First-principles data

Q: What does PBEsol give for a neutral As vacancy in Ga2NAs [P3m1] (36-atom cell)?
A: The mean outward shift of the defect site's first shell of neighbours is -0.404 Å and the largest shift of a host atom is 0.452 Å.

Q: What does PBEsol give for a neutral Sc-on-Ru antisite defect in ScRuP [P-62m] (27-site supercell)?
A: The mean outward shift of the defect site's first shell of neighbours is 0.062 Å and the largest shift of a host atom is 0.240 Å.

Task: estimate the r2SCAN+D3(BJ) result for a neutral Se vacancy (next to 3 Sn) in NbSnSe4 [P-3m1] (24-site supercell).
Answer: mean outward shift of the defect site's first shell of neighbours -0.023 Å and largest shift of a host atom 0.580 Å

Task: estimate the PBEsol result for a neutral Al vacancy in NbCo2Al [P4/mmm] (32-site supercell).
Answer: mean outward shift of the defect site's first shell of neighbours -0.025 Å and largest shift of a host atom 0.042 Å